crystal, space group, system, theory, work function [eV]
Ti₄InSiC₂, P-6m2, "(11-20) facet, 6.1 Å thick film", vdW-DF2, 3.80
SrPd₂InSi, P4/nmm, "(100) facet, 6.5 Å thick film", optB88-vdW, 3.85